InHf6N3 (space group P21/m), (30-1) surface by r2SCAN -> work function φ 4.0 eV